Calculated properties

formula & space group & system & functional & remark & result \\
\hline
AlZnIr$_{2}$ & Fm$\bar{3}$m & (110) surface plane, 12.7 Å thick film & optB88-vdW & doubtful & density of states within about 0.2 eV of the Fermi level 0.512 states/eV per atom \\
ZnCu$_{2}$Au & I4/mmm & - & DFT (LDA) & - & density of states within about 0.2 eV of the Fermi level 0.272 states/eV per atom; mean Fermi velocity 12.31 10⁵ m/s \\